MACE-MPA-0+D3(BJ) (machine-learned potential) gives ordered Al₀.₅Ga₀.₅N (space group P3m1) (-1.2% uniaxial strain parallel to [0001]) a ΔE vs. the undeformed cell of 1.640 meV atom⁻¹ and a σ_uniaxial (tensile > 0) of -3.908 GPa.
MACE-MPA-0 (machine-learned potential) predicts that Co3Si (space group P63/mmc) (-1.5% uniaxial strain along [1-100]) has a ΔE vs. the undeformed cell of 1.518 meV atom⁻¹ and a σ_uniaxial (tensile > 0) of -3.047 GPa.
GGA-PBEsol gives gamma-bismuth stannate (+2% (110) biaxial strain, out-of-plane dimension fixed) a ΔE vs. the undeformed cell of 11.61 meV atom⁻¹ and a half-trace of the in-plane stress tensor (compression negative) of 6.920 GPa.
SevenNet-l3i5 (machine-learned potential) predicts that the hafnium ruthenium carbide HfRu₃C (space group Pm3̄m) (+1.6% (110) biaxial strain, out-of-plane dimension fixed) has a ΔE vs. the undeformed cell of 11.88 meV atom⁻¹ and a half-trace of the in-plane stress tensor (compression negative) of 8.411 GPa.